Simulation summary

crystal & system & method & shortest Mn-C distance [Å] & shortest Mn-N distance [Å] \\
\hline
gaseous MnCp(CO)2(N2)⁻ & doublet, in loosely held pieces, anion of: dicarbonyl(cyclopentadienyl)(dinitrogen)manganese & ωB97X-D3(BJ) & 1.759 & 3.795 \\